Calculated properties

[r2SCAN] AlSc [Pm-3m], substrate-free layer, 0.84 nm thick, parallel to the (100) plane, 5-layer slab, Al-terminated on both sides (remark: this method missed its lab check on elements' work functions): WF = 3.87 eV
[rev-vdW-DF2] Al-terminated Ni2Al3(10-11) with an adlayer of CHC, surface cell area 1.21 nm²: work function Φ at 0.8 nm⁻² = 3.92 eV, layer-averaged Bader charge of the adsorbates at a surface density of 0.8 nm⁻² = -2.50 e, work function Φ at 1.7 nm⁻² = 3.96 eV, layer-averaged Bader charge of the adsorbates at a surface density of 1.7 nm⁻² = -2.46 e, work function Φ at 3.3 nm⁻² = 4.12 eV, layer-averaged Bader charge of the adsorbates at a surface density of 3.3 nm⁻² = -2.43 e